Computed values

## Ba2Cu4Zn5 in C2/m, #12
r²SCAN results
cell parameter a: 12.97 angstrom
cell parameter along the b axis: 5.490 angstrom
lattice constant c: 7.860 angstrom
conventional unit-cell parameter β: 127.3 °

## Ti4Fe2As3 in Amm2, #38
r²SCAN results
cell parameter a: 3.469 angstrom
cell parameter along the b axis: 11.50 angstrom
lattice constant c: 6.601 angstrom
calculated density: 6.659 g/cm^3
average nearest-neighbor distance: 2.494 angstrom
average nearest-neighbor distance around Ti (CN = 11): 2.781 angstrom

## V2WFe in Fm-3m
r²SCAN results
cell parameter a: 5.924 angstrom

## NiB in C2/c, #15, Cl_B, substituted fraction x = 1/16
r²SCAN results
cell parameter a: 4.240 angstrom
cell parameter along the b axis: 4.228 angstrom
lattice constant c: 7.729 angstrom
average distance from the dopant site to its 2 nearest neighbors: 2.165 angstrom
change in cell volume per atom: 5.655 %